Calculated properties

Calculations on an O atom (bonded to 2 In and 2 Zn; 3.89 Å from the defect) at an O vacancy holding one H (charge +1; as H on metal; the missing O was bonded to 1 In and 3 Zn; nearest metals Zn at 2.0 Å, In at 2.1 Å, Zn at 2.4 Å, Zn at 2.5 Å and Zn at 3.4 Å) in amorphous In-Ga-Zn-O (In:Ga:Zn = 3:1:2) with LAK on r2SCAN geometries (remark: such values missed their lab check; a learned potential made the glass) yield a quadrupole coupling C_Q of ¹⁷O of 2.87 MHz. With transition-state theory on HSE06-D3(BJ)//r2SCAN+rVV10, we obtain for (1,3-cyclohexadiene)(p-cymene)ruthenium adsorbed on H/Si(100)-(2×1) at one H per dimer atom (A = 1.18 nm², P = 10 Pa) (remark: not checked against measurements; crowded by its periodic images) a log10 of the equilibrium fractional coverage by the intact molecule, ignoring reactions (250 °C) of -6.2. Calculations on an antiparallel bilayer of HfS2 in AbC AcB stacking (at -4% biaxial strain, sites lettered from the bottom, anions in capitals) with rev-vdW-DF2 (remark: not checked against measurements) yield a valence band maximum relative to the vacuum above of -6.062 eV and a conduction band minimum relative to the vacuum above of -5.537 eV. Calculations on an O atom (bonded to 1 In and 2 Ga at 1.89 to 2.21 Å) in amorphous In-Ga oxide (In:Ga = 1:1) (defect-free, quenched sample 3) with HSE06 on r2SCAN geometries (remark: such values missed their lab check; a learned potential made the glass) yield a quadrupole coupling C_Q of ¹⁷O of 3.13 MHz.